reaction Rh(Cp)* + O* → Rh* + cyclo[CH(O)CHCHCHCH]* on Rh(211); harmonic transition-state theory on r²SCAN+rVV10//rev-vdW-DF2 (remark: the same calculation in rev-vdW-DF2 missed its lab check on barriers; an adsorbate's ring lies on the surface, and has nearly left its metal; the saddle is only one stage's, and another may be higher; a much lower path may exist; DFT didn't follow the whole path; the slab's lower magnetic state isn't used); log10 k_fwd (s⁻¹ per site, unit coverages) at 200 °C -12.0; log10 k_fwd (s⁻¹ per site, unit coverages) at 300 °C -7.6; log10 k_fwd (s⁻¹ per site, unit coverages) at 400 °C -4.5
gas-phase dissociative ionization e⁻ + MnEt(CO)4 → Mn(CO)4 + C2H5⁺ + 2 e⁻; PBE0-D3(BJ)//ωB97X-D3(BJ) (remark: not checked against measurements; a ground state's spin is unsure); 0 K thermochemical threshold energy 10.56 eV
gaseous SiMe2(NC4H8), name: dimethyl(pyrrolidino)silicon; binary-encounter-Bethe (BEB) theory on G0W0 levels//ωB97X-D3(BJ) (remark: not checked against measurements); electron energy E_max at peak ionization cross section 70 eV
cubic Au [Fm-3m], interstitial Au at the dislocation whose line lies at 60° to its 1/2⟨110⟩ Burgers vector, b = 1/2⟨110⟩, ξ ∥ ⟨110⟩, (111) glide plane, defect repeated periodically every 8.7 Å along the line; RPBE on PBEsol geometries (remark: the same calculation in r2SCAN missed its lab check in other metals; may not be converged with the cell's size); binding energy to the dislocation (positive = attractive) 1.84 eV
Ir(111) clean surface, reaction F* + SiMe3* → SiMe3F (ligand's removal by a reducing agent's fragment; following SiMe3F → SiMe3* + F*; the grafted Si is bonded to one Ir of the surface), 1.02 nm² supercell; transition-state theory on rev-vdW-DF2//r²SCAN+rVV10 (remark: not checked against measurements); lg(k/s⁻¹) at 100 °C 5.4; lg(k/s⁻¹) at 200 °C 7.0; lg(k/s⁻¹) at 300 °C 8.0; lg(k/s⁻¹) at 400 °C 8.8
Si [Fd-3m], interstitial Pt at the Lomer edge dislocation, Burgers vector 1/2⟨110⟩, line along ⟨110⟩, glide plane (001), core structure: 5/7 ring, one defect per 15.4 Å of line; r²SCAN (remark: the crystal between the cell's cores is strongly sheared); shortest bond length of Pt at the dislocation core in the 0 charge state 2.38 Å; Loewdin partial charge of the platinum atom at the dislocation core, for overall defect charge 0 0.30 e; separation between the most favourable binding site and the centre of the dislocation core in charge state 0 2.7 Å; excess Voronoi cell volume in the defect-free core at its preferred segregation site (charge state 0) 12.8 %
wurtzite ZnO containing 8.33 at.% cadmium relative to total cations, (0001) film, -3% biaxial strain, one Zn44Cd4O48 SQS, lowest-barrier unconstrained switching path found, 48 f.u.; r²SCAN+rVV10 (remark: not checked against measurements); switching barrier Eb 76.4 meV per formula unit
interstitial Pd solute atom in hydrogenated amorphous silicon carbonitride SiCN:H (39% H), net charge +2, Fermi energy at midgap, cell average over ground-state sites; DD-PBE0 on r²SCAN geometries (remark: not checked against measurements; the glass is a bond-switching model; the glass settled further in some cells); solution energy referenced to the isolated Pd atom 0.59 eV